According to r²SCAN, the Va_N⁰ defect (next to 4 In and 2 Sc) in triclinic ScInN2 [P-1, No. 2] (pure-element reservoirs, 24-atom supercell) has a defect formation energy of 2.4 eV. According to GGA-PBEsol, the Va_Sn⁰ defect in cubic SnPb3Se4 [Pm-3m, No. 221] (pure-element reservoirs, 32-atom supercell) has a defect formation energy of 1.5 eV. According to GGA-PBEsol, the Va_Mo⁰ defect in orthorhombic molybdenum trisulfide [Imma, No. 74] (supercell of 32 atoms, under molybdenum-rich conditions) has a defect formation energy of 2.9 eV. At the GGA-PBEsol level, the Va_Te⁰ defect (next to 1 Pd and 2 Pt) in monoclinic PtPdTe2Se2 [Pm, No. 6] (pure-element reservoirs, 24-atom supercell) shows a defect formation energy of 1.9 eV. According to r²SCAN, a neutral Pb vacancy in Na2MgPb [P63/mmc] (32-atom cell, from the pure elements) has a defect formation energy of 2.6 eV. According to r²SCAN+D3(BJ), the Va_Sn⁰ defect in rhombohedral Zn2SnGeO6 [R3, No. 146] (pure-element reservoirs, 40-atom supercell) (remark: doubtful: it includes the strain energy of another functional's geometry) has a defect formation energy of 10.6 eV. According to GGA-PBEsol, a neutral Hf vacancy in Hf2WTiO8 [Cmmm] (24-atom cell, from the pure elements) (remark: doubtful: it includes the strain energy of another functional's geometry) has a defect formation energy of 4.8 eV. At the LDA level, a neutral Te vacancy (site 3 of 6) in WMo3Se2Te6 [P3m1] (36-atom cell, from the pure elements) (remark: doubtful: it includes the strain energy of another functional's geometry) shows a defect formation energy of 2.8 eV. At the revTPSS level, the Va_Sn⁰ defect (next to 1 Ge and 3 Sn) in trigonal SnGe3 [P3m1, No. 156] (supercell of 36 atoms, under tin-rich conditions) (remark: doubtful: it includes the strain energy of another functional's geometry) shows a defect formation energy of -0.2 eV. According to PET-OMAD-S (machine-learned potential), a neutral Te vacancy (site 2 of 5) in Bi4P2Te5Se [P3m1] (36-atom cell, from the pure elements) has a defect formation energy of 1.0 eV. According to r²SCAN, the Mo_Zr⁰ defect (site 2 of 3) in triclinic Zr3WMo2N6 [P1, No. 1] (pure-element reservoirs, 36-atom supercell) has a defect formation energy of 2.3 eV. According to LDA, the Va_Ca⁰ defect in hexagonal CaCu5 [P6/mmm, No. 191] (supercell of 36 atoms, under calcium-rich conditions) (remark: doubtful: it includes the strain energy of another functional's geometry) has a defect formation energy of 3.7 eV. According to PET-OMAD-S (machine-learned potential), the Sn_Te⁰ defect (next to 3 Cd) in rhombohedral CdSnGe2Te2 [R3m, No. 160] (pure-element reservoirs, 24-atom supercell) (remark: doubtful: it includes the strain energy of another functional's geometry) has a defect formation energy of 0.9 eV. According to SevenNet-0 (machine-learned potential), the Sc_i⁰ defect in rhombohedral ScInGa2O6 [R3, No. 146] (pure-element reservoirs, 40-atom supercell) has a defect formation energy of 0.1 eV. According to MACE-MPA-0 (machine-learned potential), the Va_Si⁰ defect in beta-silicon nitride (supercell of 42 atoms, under silicon-rich conditions) has a defect formation energy of 11.4 eV. At the MACE-MPA-0 (machine-learned potential) level, the Va_P⁰ defect in cristobalite-like boron phosphate (pure-element reservoirs, 30-atom supercell) shows a defect formation energy of 12.0 eV. At the r²SCAN level, the Ti_Nb⁰ defect in triclinic TiNbCN [P-1, No. 2] (pure-element reservoirs, 32-atom supercell) shows a defect formation energy of -1.1 eV. According to LAK, the Ga_In⁰ defect in tetragonal InGaN2 [P-4m2, No. 115] (pure-element reservoirs, 32-atom supercell) (remark: doubtful: it includes the strain energy of another functional's geometry) has a defect formation energy of -1.0 eV. At the SevenNet-l3i5 (machine-learned potential) level, the Va_Mg⁰ defect (site 2 of 5) in orthorhombic Mg5ZnO6 [Amm2, No. 38] (pure-element reservoirs, 48-atom supercell) shows a defect formation energy of 7.4 eV. At the GGA-PBE level, the Va_N⁰ defect (next to 6 Nb) in trigonal TaNbN2 [P-3m1, No. 164] ((0001) biaxial strain ε = +1.2%, 32-atom cell, relative to the pure elements) shows a defect formation energy of 2.7 eV. At the PET-OMAD-S (machine-learned potential) level, the Va_Ge⁰ defect (site 1 of 2) in trigonal SnSi3C2Ge2 [P3m1, No. 156] (pure-element reservoirs, 32-atom supercell) shows a defect formation energy of 1.6 eV. At the PBE+rVV10L level, the Va_Ge⁰ defect in triclinic GeSi5 [P-1, No. 2] (supercell of 24 atoms, under silicon-rich conditions) (remark: doubtful: it includes the strain energy of another functional's geometry) shows a defect formation energy of 2.9 eV. According to PET-MAD-S 1.6 (machine-learned potential), the Al_Cu⁰ defect in trigonal RuCu2Al6 [P-3m1, No. 164] (pure-element reservoirs, 36-atom supercell) has a defect formation energy of 0.8 eV. According to SevenNet-l3i5 (machine-learned potential), a neutral Sb interstitial in In5As4Sb [Cm] (30-atom cell, from the pure elements) has a defect formation energy of 2.4 eV. At the BLYP level, the La_i⁰ defect in hexagonal La5Sb3 [P6_3/mcm, No. 193] (supercell of 32 atoms, under antimony-rich conditions) (remark: doubtful: it includes the strain energy of another functional's geometry) shows a defect formation energy of 3.6 eV. At the r²SCAN level, the Li_i⁰ defect in rhombohedral InAl3O6 [R3, No. 146] (pure-element reservoirs, 40-atom supercell) (remark: doubtful: it includes the strain energy of another functional's geometry) shows a defect formation energy of 1.1 eV. At the LDA level, the Va_Se⁰ defect (next to 3 Mo) in hexagonal NbMoSe4 [P-6m2, No. 187] (pure-element reservoirs, 24-atom supercell) (remark: doubtful: it includes the strain energy of another functional's geometry) shows a defect formation energy of 3.6 eV. According to PET-MAD-S 1.6 (machine-learned potential), the Va_Ti⁰ defect (site 1 of 3) in monoclinic HfTi [Cm, No. 8] (supercell of 36 atoms, under hafnium-rich conditions) has a defect formation energy of 1.9 eV. According to LDA, the Va_Si⁰ defect (site 8 of 8) in trigonal GeSi2 [P3m1, No. 156] (supercell of 48 atoms, under germanium-rich conditions) (remark: doubtful) has a defect formation energy of 2.4 eV. At the PET-OMat-S (machine-learned potential) level, the Va_Cd⁰ defect in tetragonal Cu2CdSnTe4 [I-42m, No. 121] (pure-element reservoirs, 32-atom supercell) shows a defect formation energy of 1.4 eV. At the r²SCAN level, the S_Se⁰ defect in orthorhombic Pb4SSeTe2 [Pmm2, No. 25] (pure-element reservoirs, 32-atom supercell) shows a defect formation energy of 0.1 eV. According to RPBE, the Va_Si⁰ defect (site 3 of 3) in a sheet of Si3H (supercell of 32 atoms, under hydrogen-rich conditions) (remark: doubtful: it includes the strain energy of another functional's geometry) has a defect formation energy of 3.0 eV.